Within PBE0, a W substitutional on Hf adjacent to a C substitutional on O in monoclinic HfO<sub>2</sub> (remark: C_O–W_Hf can rearrange into a lower defect) is found to have a binding energy E<sub>b</sub> for C<sub>O</sub><sup>+1</sup> + W<sub>Hf</sub><sup>+1</sup> ⇌ (C<sub>O</sub>-W<sub>Hf</sub>)<sup>+2</sup> (> 0 is attractive) of 1.76 eV, a binding energy E<sub>b</sub> for C<sub>O</sub><sup>-1</sup> + W<sub>Hf</sub><sup>+1</sup> ⇌ (C<sub>O</sub>-W<sub>Hf</sub>)<sup>0</sup> (> 0 is attractive) of 3.24 eV, a binding energy E<sub>b</sub> for C<sub>O</sub><sup>-2</sup> + W<sub>Hf</sub><sup>+1</sup> ⇌ (C<sub>O</sub>-W<sub>Hf</sub>)<sup>-1</sup> (> 0 is attractive) of 2.01 eV, a binding energy E<sub>b</sub> for C<sub>O</sub><sup>-2</sup> + W<sub>Hf</sub><sup>0</sup> ⇌ (C<sub>O</sub>-W<sub>Hf</sub>)<sup>-2</sup> (> 0 is attractive) of 0.47 eV and a binding energy E<sub>b</sub> for C<sub>O</sub><sup>-2</sup> + W<sub>Hf</sub><sup>-1</sup> ⇌ (C<sub>O</sub>-W<sub>Hf</sub>)<sup>-3</sup> (> 0 is attractive) of -0.19 eV.